Ru(10-11) with subsurface interstitial B (1.5 B atoms/nm², lowest-energy site 2.15–4.3 Å below the surface) was studied in rev-vdW-DF2, where its vibrational frequency of B in the fixed host (lowest of three modes) equals 640 cm⁻¹, its vibrational frequency of B in the fixed host (middle of three modes) equals 680 cm⁻¹ and its vibrational frequency of B in the fixed host (highest of three modes) equals 698 cm⁻¹.